Simulation summary

When gaseous Mo(vtms)(CO)5⁺ (doublet, cation of: pentacarbonyl(vinyltrimethylsilane)molybdenum) is calculated with ωB97X-D3(BJ), the shortest Mo-C distance (center to ligand) is 2.073 Å, the longest Mo-C distance (center to ligand) is 2.398 Å, the smallest C-Mo-C angle is 87 degrees, the largest C-Mo-C angle is 177 degrees, the smallest C-Mo-vtms angle is 89 degrees and the largest C-Mo-vtms angle is 175 degrees.